crystal & space group & system & theory & remark & result \\
\hline
RbPO3 & P21/c & - & r2SCAN-L & - & calculated widest gap near the Fermi level 5.481 eV; calculated gap between filled and empty levels 5.481 eV \\
trigonal ordered Hf$_{0.8}$Zr$_{0.2}$S$_{1.6}$Te$_{0.4}$ & P3m1 & neutral Te vacancy defect (next to 3 Zr), 45-atom cell & DFT (r2SCAN) & - & density of states within about 0.4 eV of the Fermi level 0.275 states/eV per atom \\
tetragonal Ba$_{4}$SbTe$_{2}$Br & I4/mmm & (100) facet, 10.3 Å film & DFT (r2SCAN) & - & surface energy 0.30 J/m² \\
tetragonal CaCo$_{2}$B$_{2}$N & I4/mmm & - & rMS-RPBEl & - & density of states within about 0.2 eV of the Fermi level 0.479 states/eV per atom; spin polarisation near the Fermi level -61.68 %; largest spin moment on one atom 0.551 μB \\
orthorhombic WTiO$_{4}$ & Pmc2$_{1}$ & (110) facet, 3.6 Å film & hybrid DFT (HSE06) & doubtful: this k-mesh is coarse for a metal & electron affinity 4.04 eV \\
trigonal CoAg$_{3}$Cu$_{2}$ & P3m1 & (11-20) facet, 5.4 Å film & BEEF-vdW & doubtful: it includes the strain energy of another functional's geometry & surface energy 0.97 J/m² \\
monoclinic La$_{4}$PdPSeS & P2/m & - & HISS & - & transverse speed of sound in a polycrystal 2.432 km/s; elastic Debye temperature 267.8 K \\
tetragonal Zr$_{10}$AlSnSb$_{4}$ & I422 & - & hybrid DFT (HSE06) & - & formation energy -0.80 eV per atom \\
hexagonal Sr$_{3}$Ca$_{3}$As$_{4}$P$_{2}$ & P-62m & Ge dopant on a P site, 1 in 6 & hybrid DFT (HSE06) & - & largest spin moment on one atom 0.164 μB \\
La9Ga4 & I4/m & (101) surface, 9.3 Å film & r2SCAN+D3(BJ)+SOC & doubtful: it includes the strain energy of another functional's geometry & surface energy 0.99 J/m² \\
monoclinic RbZnI$_{3}$ & C2/m & - & DFT (PBEsol) & - & mean electron effective mass 0.31 electron masses \\
tetragonal AlBN$_{2}$ & P-4m2 & - & DFT (PBEsol) & - & volume 8.0 Å³ per atom \\